According to r2SCAN+U, a (010)-oriented surface of magnesium nickel manganese fluoride (MgNiMnF$_{6}$) (space group Pna2$_{1}$, orthorhombic) has a surface formation energy of 0.81 J/m2.
According to r2SCAN, Mg2TiTaWN5 (space group P63mc) has a bulk elastic modulus of 259 GPa.
At the r2SCAN level, Na2TiMoO6 (space group R3) shows a theoretical density of 4.21 g cm⁻³, a ΔE vs. competing phases of 53 meV atom⁻¹ and an E$_{coh}$ of 5.46 eV atom⁻¹.
At the Eliashberg theory (on r2SCAN's linear response, with PBEsol's spin-orbit correction) level, intermetallic ScPt$_{2}$Zn (space group I4/mmm, tetragonal) (spin-orbit: if heavy) shows a superconducting transition temperature from isotropic Eliashberg theory of 0.0 K, an anisotropic Eliashberg T$_{c}$ (r2SCAN, with any spin-orbit correction) of 0.0 K, a λ$_{e}$-ph of 0.21, an α²F-weighted log-average phonon energy from r2SCAN, including any correction for SOC of 14.1 meV, a Sommerfeld constant from r2SCAN with any spin-orbit coupling correction included of 3.23 mJ/(mol K²) and a product λ⟨ω²⟩ of EPC constant and mean square phonon frequency in r2SCAN, with any SOC correction of 69 meV².
At the r2SCAN+rVV10 level, CuLiAsP$_{3}$ (space group P$\bar{1}$, triclinic) shows a G-modulus of 40 GPa and a modulus of elasticity in tension of 99 GPa.
At the r2SCAN+rVV10 level, wurtzite-stannite SnZnAg$_{2}$S$_{4}$ shows a ΔH$_{f}$ of -0.47 eV atom⁻¹.
At the r2SCAN level, CuPt-ordered InGaP2 (space group R3m) shows a ΔH$_{f}$ of -0.41 eV atom⁻¹.
According to AMSET without the carriers' screening of phonons (r2SCAN's bands fitted to HSE06's, with spin-orbit coupling), HgZnTe2 (space group R3m) (temperature: 600, bands: hse06, carriers: holes, doping: 19) has a hole mobility at 600 K (AMSET) of 45 cm2/V·s, an AMSET hole mobility along the second-best axis at 600 K of 59 cm2/V·s, a relative contribution of polar optical phonons to hole scattering in the pure crystal at 600 K of 94 %, a 1/τ$_{POP}$ (holes, pure crystal, 600 K) of 96.2 per ps, an AMSET-calculated mobility at 600 K for a hole concentration of 10¹⁹ cm⁻³ of 35 cm2/V·s and a σ (p = 10¹⁹ cm⁻³, 600 K, AMSET) of 57 S/cm.